Calculated properties

crystal & symmetry & system & functional & result \\
\hline
KZnInP2 & C2/m & - & r2SCAN with spin–orbit coupling & r2SCAN gap with the coupling 1.17 eV \\
monoclinic Zn2FeIrO6 & P21/c, #14 & - & r2SCAN+U & mean Bader basin volume (Zn) 9.0 Å³; mean Bader basin volume (Fe) 7.5 Å³; mean Bader basin volume (Ir) 11.1 Å³; mean Bader basin volume (O) 10.8 Å³ \\
triclinic C17H14N2O4 & P-1, #2 & - & r2SCAN+rVV10 & hole mass (along [1−10]) 2.0 m_e; hole mass (at 11° from the normal to the ab plane) 31 m_e \\
Sc6SnGe2Te3 & C2/m & 119Sn Mössbauer spectrum & r2SCAN meta-GGA & isomer shift against CaSnO3 or SnO2 (Sn) 1.96 mm/s; quadrupole splitting (Sn) -0.31 mm/s; field gradient Vzz (Sn) 3.42 ×10²¹ V/m²; field gradient's asymmetry (Sn) 0.77 \\
tetragonal Sc2Ni3IrGe4 & P-4m2, #115 & - & r2SCAN meta-GGA & field gradient Vzz (Sc) 1.29 ×10²¹ V/m²; field gradient's asymmetry (Sc) 0.01; quadrupole coupling size (Sc) 6.88 MHz; highest NQR line (Sc) 1.48 MHz \\
rhombohedral SnP2S6 & R3, #146 & - & r2SCAN+rVV10 shifted to the HSE06 gap & calculated onset above band gap 0.25 eV; onset of direct absorption at 10 per μm 3.11 eV; direct absorption at 589 nm 0.00 per μm; efficiency of an ideal solar cell 0.5 μm thick by direct absorption 12.5 % \\
orthorhombic vanadium dioxide & Pca21, #29 & - & r2SCAN+U & mean spins with what they induce (V) 1 μB \\
orthorhombic Zr2IrCu & Pmc21, #26 & - & r2SCAN meta-GGA & absorption of a small sphere in water (400 to 700 nm) 13 μm²/μm³; absorption of a small sphere in water (700 to 1350 nm) 5.0 μm²/μm³ \\
monoclinic La5Te6 & C2/m, #12 & - & r2SCAN+rVV10 & states at Fermi level with spin-orbit coupling 0.53 per eV per atom \\
MnGa2MoO6 & C2/c & - & r2SCAN+U & bulk over shear modulus 2.87; longitudinal sound speed 6.73 km/s; transverse sound speed 3.28 km/s; mean sound speed 3.69 km/s; Debye temperature 483 K; minimum lattice thermal conductivity 1.4 W/(m K) \\
C6H17Cl3GeO2P2 & P-1 & - & HSE06 hybrid DFT & calculated band gap 4.64 eV \\
V3Mn3Si2 & R32 & - & r2SCAN meta-GGA & mean Bader charge (V) 0.77 e; mean Bader charge (Mn) -0.09 e; mean Bader charge (Si) -1.01 e \\
orthorhombic Mg14NbSn & Amm2, #38 & - & r2SCAN meta-GGA & field gradient Vzz (Nb) 2.92 ×10²¹ V/m²; field gradient's asymmetry (Nb) 0.13; quadrupole coupling size (Nb) 22.6 MHz; highest NQR line (Nb) 3.76 MHz; field gradient Vzz (Sn) -13.8 ×10²¹ V/m²; field gradient's asymmetry (Sn) 0.42 \\
Mn2F7 & C2/c & - & r2SCAN+U+rVV10 & nearest neighbours (Mn–F) 1.72 Å \\
monoclinic Y8RhPd2 & C2/m, #12 & - & r2SCAN meta-GGA & magnetisation 0.019 T; spin polarisation at Fermi level 1 % \\
monoclinic RbHTeOF4 & C2/c, #15 & - & r2SCAN shifted to the HSE06 gap & onset of direct absorption at 1 per μm 6.88 eV; calculated onset above band gap 0.29 eV; onset of direct absorption at 10 per μm 6.96 eV; direct absorption at 589 nm 0.00 per μm; efficiency of an ideal solar cell 0.5 μm thick by direct absorption 0.0 % \\
cubic Ca12Ni6Ga & Im-3, #204 & - & r2SCAN meta-GGA & states at the Fermi level 0.49 per eV per atom \\
rhombohedral VHTe2 & R3m, #160 & - & r2SCAN+rVV10 & electron mass (in the ab plane) 0.68 m_e; electron mass (along c) 1.0 m_e \\
columbite-type magnesium metavanadate & Pbcn, #60 & - & r2SCAN meta-GGA & elastic constant (C11) 257 GPa; elastic constant (C12) 94.8 GPa; elastic constant (C13) 109 GPa; elastic constant (C22) 212 GPa; elastic constant (C23) 108 GPa; elastic constant (C33) 260 GPa \\
Nd6PuO12 & R-3 & - & r2SCAN meta-GGA & effective density of valence states at 300 K 7.4e+20 per cm³; distance to the next valence band of its spin 0.52 eV; distance to the valence top of the other spin 0.61 eV \\
tetragonal V2CuGa & P4/mmm, #123 & - & r2SCAN meta-GGA & states at the Fermi level 0.43 per eV per atom \\
tetragonal Cs2MgCdBi2 & P-4m2, #115 & - & r2SCAN+rVV10 & energy of formation -0.55 eV per atom \\
tetragonal NaDyCu2F8 & I422, #97 & - & r2SCAN shifted to the HSE06 gap & refractive index at long wavelengths 1.49; electronic permittivity 2.21; refractive index at 589 nm 1.49; birefringence at long wavelengths 0.027; birefringence at 589 nm 0.029; Abbe number 84 \\
tetragonal Cs2PbI2Br2 & I4/mmm, #139 & - & r2SCAN+rVV10 shifted to the HSE06 gap & calculated onset above band gap 0.01 eV; onset of direct absorption at 10 per μm 3.63 eV; direct absorption at 589 nm 0.00 per μm; efficiency of an ideal solar cell 0.5 μm thick by direct absorption 9.2 % \\
monoclinic Rb2Zn3F8 & C2/m, #12 & - & r2SCAN shifted to the HSE06 gap & refractive index at long wavelengths 1.43; electronic permittivity 2.05; refractive index at 589 nm 1.44; birefringence at long wavelengths 0.009; birefringence at 589 nm 0.010; Abbe number 92 \\
tetragonal Mg14ZnMnO16 & P4/mmm, #123 & - & r2SCAN+U & volume 9.4 Å³ per atom \\
monoclinic Ca8Pt2Ge & Cm, #8 & - & r2SCAN meta-GGA & plasma frequency 2.00 eV; rms Fermi velocity 3.15 ×10⁵ m/s; resistivity times mean free path 41.2 ×10⁻¹⁶ Ω m²; lowest plasma frequency 1.12 eV; highest plasma frequency 2.60 eV; resistivity times mean free path along best axis 25.4 ×10⁻¹⁶ Ω m² \\
tetragonal LaIrGeO & P4/nmm, #129 & - & r2SCAN meta-GGA & colour CIELAB (L*) 73; colour CIELAB (a*) 0.00; colour CIELAB (b*) 7; colour CIELAB (C*) 7 \\
tetragonal YNpAs2 & P4/mmm, #123 & - & r2SCAN meta-GGA & sizes of spin moments (with spin-orbit coupling, Np) 3.41 μB \\
SrAlGe3 & I4mm & - & r2SCAN meta-GGA & states at the Fermi level per eV per atom of its element (Sr 4d) 0.16; states at the Fermi level per eV per atom of its element (Al 3p) 0.13; states at the Fermi level per eV per atom of its element (Ge 4s) 0.053; states at the Fermi level per eV per atom of its element (Ge 4p) 0.28 \\
monoclinic K2ThS3 & C2/m, #12 & - & r2SCAN+rVV10 & energy of formation -1.99 eV per atom \\
C17H11Cl2CuN3 & P-1 & - & r2SCAN+rVV10 & energy of formation -0.07 eV per atom \\